Computed values

When a polar o-phase (Pca21) HfO2 (111) film with 5 layers of metal ions and vacuum on both sides (polar axis along c, 4 HF adsorbed on each surface per 45 Å² cell) is calculated with LDA on r2SCAN+rVV10 geometries (remark: not checked against measurements; includes the effect of the field from its faces' net charge), the excess energy per surface area (mean of both faces, relative to the crystal and free HF at 0 K) is -1.043 J/m², the energy relative to the bulk monoclinic (P21/c) phase and free HF at 0 K is -243.7 meV per cation and the energy change from the bare film (per HF taken up, negative if favorable) is -1.900 eV. When a free-standing (001) film of 6 cation layers cut from polar orthorhombic (Pca21) ZrO2 (polar axis c, at -3% biaxial strain, bare, faces named by its polarization as cut) is calculated with r2SCAN+rVV10 (remark: not checked against measurements; the film left that phase as it relaxed, and what it became depends on the search), the excess energy per surface area (mean of both faces, relative to the equally strained crystal) is 1.553 J/m², the energy relative to the bulk monoclinic (P21/c) phase without strain is 534.2 meV per cation and the vacuum level at the polarization's positive face minus that at its negative face is 0.00 eV. When an unsupported (110) nanosheet comprising 2 cationic layers of t-Hf0.5Zr0.5O2 (P42/nmc) (indexed on a 3.6 × 3.6 × 5.2 Å cell, Hf and Zr in alternate planes, in-plane lattice relaxed, with areas as cut, bare, held to its symmetry) is calculated with LDA on r2SCAN+rVV10 geometries (remark: not checked against measurements; the film left that phase as it relaxed, and what it became depends on the search), the excess energy per surface area (mean of both faces, relative to the crystal) is 2.869 J/m², the energy relative to the bulk monoclinic (P21/c) phase is 2432.5 meV per cation and the magnitude of the difference between its faces' vacuum levels is 0.01 eV.